DFT results

crystal  space group  functional  result
Sr2BiScO6  R-3  DFT (r2SCAN)  minimum bismuth–oxygen bond distance d_min 2.09 Å; minimum scandium–oxygen bond distance d_min 2.09 Å; minimum strontium–oxygen bond distance d_min 2.52 Å
Cu2ScS3  Cmmm  DFT (r2SCAN)  minimum copper–sulfur bond distance d_min 2.29 Å; minimum scandium–sulfur bond distance d_min 2.53 Å
MgCd2F6  P42/mnm  DFT (r2SCAN)  minimum magnesium–fluorine bond distance d_min 2.00 Å; minimum cadmium–fluorine bond distance d_min 2.20 Å
SnMo6Te6  C2/m  r2SCAN+rVV10  Mo–Mo nearest-neighbor distance 2.62 Å; minimum molybdenum–tellurium bond distance d_min 2.80 Å; minimum tin–tellurium bond distance d_min 3.10 Å
La2CuZn4Si3  P-4m2  DFT (r2SCAN)  minimum zinc–silicon bond distance d_min 2.45 Å; minimum copper–zinc bond distance d_min 2.47 Å; minimum lanthanum–silicon bond distance d_min 3.20 Å
Sr3BiMnO6  P2_1/c  r2SCAN+U  minimum manganese–oxygen bond distance d_min 1.87 Å; minimum bismuth–oxygen bond distance d_min 2.09 Å; minimum strontium–oxygen bond distance d_min 2.34 Å
LuMg2Cr3S8  R-3m  DFT (r2SCAN)  minimum magnesium–sulfur bond distance d_min 2.42 Å; minimum chromium–sulfur bond distance d_min 2.44 Å; minimum lutetium–sulfur bond distance d_min 2.62 Å
Ir2ZnIn  Fm-3m  DFT (r2SCAN)  minimum iridium–indium bond distance d_min 2.70 Å; minimum iridium–zinc bond distance d_min 2.70 Å
CuAuO2  I4_122  DFT (r2SCAN)  minimum copper–oxygen bond distance d_min 1.99 Å; minimum gold–oxygen bond distance d_min 2.10 Å
Mg4PdGa  C2/c  DFT (r2SCAN)  minimum magnesium–palladium bond distance d_min 2.65 Å; minimum magnesium–gallium bond distance d_min 2.83 Å
LaYMgGa  F-43m  DFT (r2SCAN)  minimum lanthanum–gallium bond distance d_min 3.26 Å; minimum yttrium–magnesium bond distance d_min 3.26 Å
VMoSi4  C2/m  DFT (r2SCAN)  Si–Si nearest-neighbor distance 2.55 Å; minimum vanadium–silicon bond distance d_min 2.55 Å; minimum molybdenum–silicon bond distance d_min 2.60 Å
TaNbSn  I4mm  DFT (r2SCAN)  minimum tantalum–niobium bond distance d_min 2.87 Å; minimum niobium–tin bond distance d_min 2.96 Å
BaSr2TcO6  Pc  DFT (r2SCAN)  minimum technetium–oxygen bond distance d_min 1.88 Å; minimum strontium–oxygen bond distance d_min 2.41 Å; minimum barium–oxygen bond distance d_min 2.62 Å
CaAu2Sn3  C2/m  DFT (r2SCAN)  minimum gold–tin bond distance d_min 2.77 Å; minimum calcium–gold bond distance d_min 3.15 Å
Ba3Au3In  C2/m  DFT (r2SCAN)  minimum gold–indium bond distance d_min 2.79 Å; Au–Au nearest-neighbor distance 3.00 Å; minimum barium–gold bond distance d_min 3.37 Å
LaNI  C2/m  r2SCAN+rVV10  N–N nearest-neighbor distance 1.40 Å; minimum lanthanum–nitrogen bond distance d_min 2.37 Å; minimum lanthanum–iodine bond distance d_min 3.26 Å
Mg30CoHfO32  P4/mmm  r2SCAN+U  minimum magnesium–oxygen bond distance d_min 2.01 Å; minimum hafnium–oxygen bond distance d_min 2.13 Å; minimum cobalt–oxygen bond distance d_min 2.22 Å
La2Ir3AgGe4  P-4m2  DFT (r2SCAN)  minimum iridium–germanium bond distance d_min 2.44 Å; minimum silver–germanium bond distance d_min 2.59 Å; minimum lanthanum–germanium bond distance d_min 3.26 Å
C15H14INO  P2_1  r2SCAN+rVV10  minimum carbon–hydrogen bond distance d_min 1.08 Å; minimum carbon–oxygen bond distance d_min 1.36 Å; minimum carbon–nitrogen bond distance d_min 1.37 Å; C–C nearest-neighbor distance 1.38 Å; minimum carbon–iodine bond distance d_min 2.11 Å
La4GeSeS2  P2/m  r2SCAN+rVV10  minimum lanthanum–sulfur bond distance d_min 2.97 Å; minimum lanthanum–germanium bond distance d_min 3.00 Å; minimum lanthanum–selenium bond distance d_min 3.05 Å
NaZnGaF6  P-31c  DFT (r2SCAN)  minimum gallium–fluorine bond distance d_min 1.90 Å; minimum zinc–fluorine bond distance d_min 2.03 Å; minimum sodium–fluorine bond distance d_min 2.32 Å
gallium bismuthide  P4/nmm  r2SCAN+rVV10  Ga–Ga nearest-neighbor distance 2.67 Å; minimum gallium–bismuth bond distance d_min 2.74 Å
TlAc2CoO6  P4mm  r2SCAN+U  minimum cobalt–oxygen bond distance d_min 1.79 Å; minimum thallium–oxygen bond distance d_min 2.14 Å; minimum actinium–oxygen bond distance d_min 2.50 Å